Crystal & Case & Theory & Remark & Result \\
\hline
bare amorphous HfO2 & tricarbonyl(trimethylenemethane)ruthenium adsorbed on a full inhibitor layer of aniline (bound by aniline → C6H6N* + H*; 1.7 per nm²), 1.19 nm² cell & transition-state theory on r2SCAN+rVV10 & not checked against measurements; one patch of a glass that a learned potential made; with estimated vibrations & Arrhenius activation energy E_a,des for desorption of the intact molecule, T = 250 °C 0.66 eV; log10 of the prefactor of molecular desorption in s⁻¹ at 250 °C 17.6; log10 of the first-order rate constant for molecular desorption in s⁻¹ at 150 °C 9.7; log10 of the first-order rate constant for molecular desorption in s⁻¹ at 250 °C 11.2; log10 of the first-order rate constant for molecular desorption in s⁻¹ at 350 °C 12.2 \\
amorphous MoO3 with 4.1 OH per nm² (a model of molybdenum's native oxide), carrying the product of O-H* + Ru(acac)3 → O-Ru(acac)2* + Hacac & H2 adsorbed, simulation cell cross-section 1.46 nm² & transition-state theory on optB88-vdW//r2SCAN+rVV10 & not checked against measurements; one patch of a glass that a learned potential made; the precursor's own reaction is doubtful & Arrhenius activation energy E_a,des for desorption of the intact molecule, T = 250 °C 0.02 eV; log10 of the first-order rate constant for molecular desorption in s⁻¹ at 150 °C 12.1; log10 of the first-order rate constant for molecular desorption in s⁻¹ at 250 °C 12.2; log10 of the first-order rate constant for molecular desorption in s⁻¹ at 350 °C 12.2; log10 of the first-order rate constant for molecular desorption in s⁻¹ at 450 °C 12.2 \\
bare Mo(110) & Mo(CO)6 adsorbed on a full inhibitor layer of N,N-dimethylaniline (bound by PhNMe2 → C8H10N* + ½ H2; 2.0 per nm²), 1.54 nm² cell & transition-state theory on rev-vdW-DF2//r2SCAN+rVV10 & not checked against measurements; with estimated vibrations & Arrhenius activation energy E_a,des for desorption of the intact molecule, T = 250 °C 0.39 eV; log10 of the first-order rate constant for molecular desorption in s⁻¹ at 150 °C 11.8; log10 of the first-order rate constant for molecular desorption in s⁻¹ at 250 °C 12.7 \\
bare NiSi(010) slab cut from the Pnma cell with b as its shortest edge & MoO2Cl2 adsorbed on a full inhibitor layer of aniline (bound by aniline → C6H6N* + H*; 2.7 per nm²), simulation cell cross-section 1.13 nm² & transition-state theory on rev-vdW-DF2//r2SCAN+rVV10 & not checked against measurements; the slab has a lower form; with estimated vibrations & Arrhenius activation energy E_a,des for desorption of the intact molecule, T = 400 °C 2.43 eV; log10 of the first-order rate constant for molecular desorption in s⁻¹ at 250 °C -5.2; log10 of the first-order rate constant for molecular desorption in s⁻¹ at 400 °C 0.1; log10 of the first-order rate constant for molecular desorption in s⁻¹ at 550 °C 3.4 \\